DFT results

Ag2CuSc3 (P4/mmm, no. 123) by DFT-r2SCAN -> elastic stiffness C11 129 GPa, elastic stiffness C12 68.7 GPa, elastic stiffness C13 75.6 GPa, elastic stiffness C33 123 GPa, elastic stiffness C44 50.5 GPa, elastic stiffness C66 43.2 GPa
HfZnN2 (R-3m, no. 166) by DFT-r2SCAN (remark: elastically unstable) -> elastic stiffness C11 297 GPa, elastic stiffness C12 77.9 GPa, elastic stiffness C13 93.3 GPa, elastic stiffness C33 503 GPa, elastic stiffness C44 -1.7 GPa, elastic stiffness C14 -2.3 GPa
NiCeC2 (Amm2, no. 38) by DFT-r2SCAN -> elastic stiffness C44 116 GPa, elastic stiffness C55 80.5 GPa, elastic stiffness C66 74.0 GPa
IrFeNa2O6 (Cm, no. 8) by r2SCAN+U -> elastic stiffness C44 44.7 GPa, elastic stiffness C55 84.7 GPa, elastic stiffness C66 58.1 GPa, elastic stiffness C15 4.2 GPa, elastic stiffness C25 -18.0 GPa, elastic stiffness C35 -13.1 GPa
SrHfSi2O7 (P21/c) by DFT-r2SCAN -> elastic stiffness C46 -12.2 GPa
Ho5Mg24 (I-43m) by DFT-r2SCAN -> elastic stiffness C11 84.5 GPa, elastic stiffness C12 21.1 GPa, elastic stiffness C44 19.9 GPa
Mn2LaBaS5 (P4/mmm, no. 123) by DFT-r2SCAN -> elastic stiffness C11 112 GPa, elastic stiffness C12 81.1 GPa, elastic stiffness C13 27.6 GPa, elastic stiffness C33 86.4 GPa, elastic stiffness C44 17.9 GPa, elastic stiffness C66 47.0 GPa
Mn4MgSi8O22 (P1, no. 1) by r2SCAN+U -> elastic stiffness C44 40.9 GPa, elastic stiffness C55 42.4 GPa, elastic stiffness C66 42.9 GPa, elastic stiffness C14 -15.9 GPa, elastic stiffness C15 -8.8 GPa, elastic stiffness C16 21.8 GPa